First-principles data

- ordered PbSe₀.₅Te₀.₅ (space group Pmn2₁, #31), (100) facet, 11.1-Å-thick slab: DFT-PBEsol E_vac − E_VBM 4.58 eV
- CsBi2F7, (100) film, about 7 Å thick (on the ordered crystal's own axes): HSEsol E_vac − E_VBM 7.44 eV
- Rb-Mg-Bi compound RbMgBi (space group P4/nmm, #129), (100) facet, 9.9-Å-thick slab: WC E_vac − E_VBM 3.25 eV
- Ga6 S1 Se1 Te4 (space group Cm, #8), 2D sheet, 2-layer slab: DFT (LDA) (remark: doubtful) E_vac − E_VBM 5.50 eV
- palladium fluoride PdF₃ (space group P321, #150), (101̄0) facet, 6.3-Å-thick slab: DFT-r2SCAN E_vac − E_VBM 8.27 eV
- Bi1 Ga1 O6 Te1 (space group P312, #149), (112̄0) facet, 5.2-Å-thick slab: DFT-r2SCAN E_vac − E_VBM 7.53 eV
- α-PbO2-type MgF₂, (010) facet, 5.6-Å-thick slab: sX-LDA E_vac − E_VBM 11.04 eV
- rhodium niobium oxide RhNbO₄ (space group P2/c, #13), (010) facet, 11.4-Å-thick slab: BEEF-vdW E_vac − E_VBM 6.79 eV
- F2 H1 Li1 (space group R3̄m, #166), (101̄0) facet, 4.3-Å-thick slab: vdW-DF2 E_vac − E_VBM 7.90 eV
- hafnium zirconium platinum selenide HfZrPtSe₆ (space group Cm, #8), 2D sheet, 2-layer slab: DFT-HSE06 E_vac − E_VBM 5.83 eV
- Ge1 P1 (space group P3̄m1, #164), 2D sheet, 2-layer slab: DFT (LDA) E_vac − E_VBM 4.89 eV
- Ga1 N4 P1 Zn2 (space group I4̄, #82), (100) facet, 4.5-Å-thick slab: DFT-PBEsol E_vac − E_VBM 5.50 eV